First-principles data

Within HSE06 on r2SCAN geometries, a Ga atom (neighbours O at 1.82, 1.84, 1.84 and 1.87 Å; nearest metal Ga at 3.08 Å; 4.58 Å from the defect) at an O vacancy holding one H (charge 0; as H on metal; the missing O was bonded to 1 In, 1 Ga and 1 Zn; nearest metals In at 1.5 Å, Ga at 1.8 Å, Zn at 2.2 Å, Zn at 3.4 Å and Zn at 3.5 Å) in low-density a-InGaZnO4 (ρ = 5.24 g/cm³) (remark: not checked against measurements; a learned potential made the glass; this method's Ga and In couplings were 30 to 70% too small in two measured radicals; the isotropic part lacks core polarization; this form is never the stable one in HSE06) is found to have a ⁶⁹Ga Fermi-contact hyperfine constant of 74.6 MHz, a smallest-magnitude principal component of the ⁶⁹Ga HFC tensor of 70.9 MHz, a principal ⁶⁹Ga hyperfine coupling constant of intermediate magnitude of 71.3 MHz and a ⁶⁹Ga hyperfine tensor eigenvalue of greatest magnitude of 81.6 MHz.
Within HSE06 ΔSCF on r2SCAN+rVV10 geometries, a surface C atom (bonded to 3 H, and to N of the adsorbate; 0.5 Å above the adsorbate-free surface's top heavy atom) beside reacted NO (turned into CH3NO (with CH3 from the slab, on Si)) on SiO2 (amorphous, Si-CH3 coverage 4.1 nm⁻²) (areal coverage of 0.69 per square nanometer) (remark: its lab check passed, but had no case like this; one small patch, and a learned potential made the glass; other products may be lower) is found to have an EB(C 1s) (adsorbate-free surface E_vac = 0, calibrated to one experimental line) of 291.08 eV.
a shorted metal-ferroelectric-metal structure of Pca2_1 ZrO2(001) with Mo(110) as top and bottom electrodes (8 cation planes thick, bcc Mo strained to fit the film, abrupt single-domain model, polarization counted from cubic fluorite, with 1/2 F added for each outermost cation at its top interface, polarized toward the top interface, planes counted from the interface that the polarization points away from) was studied in r2SCAN+rVV10 (remark: not checked against measurements), where its average cation charge from Bader analysis in cation layer 7 equals 2.68 e and its average cation charge from Bader analysis in cation layer 8 equals 2.44 e.
The H interstitial next to W substituting for Hf (H_i–W_Hf) in monoclinic hafnia (charge 0, C1 symmetry, local vibrational mode: the 2nd highest of 3, a bend or wag of H across its bond to W) was studied in RPBE at r2SCAN's lattice, where its harm. freq. equals 1218 cm-1.
Mo-site Bi at an edge dislocation with b ∥ ⟨100⟩ in Mo (molybdenum) [Im-3m] (b = ⟨100⟩, line direction ⟨011⟩, slip plane (011), defect spacing of 8.9 Å along the line) was studied in PBEsol (remark: the same calculation in r2SCAN missed its lab check in other metals), where its defect–dislocation binding energy, positive for attraction equals 2.39 eV.
Zr on Ir's site in IrO2 [P42/mnm] was studied in PBEsol on r2SCAN geometries (remark: not checked against measurements), where its Zr impurity formation energy, referenced to bulk Zr and bulk Ir equals -6.63 eV.
substitutionally Ge-doped Zn2SnO4 (P4122) (12.5% of Sn sites, 1.5×10²¹ cm⁻³) (non-SOC calculation, ordered array of neutral impurities, host at its undoped r2SCAN lattice constants) was studied in LAK on r2SCAN geometries (remark: not checked against measurements), where its EV(doped) − EV(undoped) with the host cores aligned equals 0.009 eV, its Bloch spectral weight of the VB edge equals 98 %, its Ge-projected weight of the valence-band edge equals 0.1 %, its CBM energy of the doped crystal relative to the pristine CBM, after alignment at the host cores equals -0.024 eV, its remaining spectral weight at the bottom of the conduction band equals 100 % and its fraction of the conduction band edge state on germanium equals 3.0 %.
gaseous Se(NH2)(NHtBu) (name: amido(tert-butylamido)selenium) was studied in ωB97M-V//ωB97X-D3(BJ) (remark: not checked against measurements), where its vertical ionization energy equals 8.45 eV.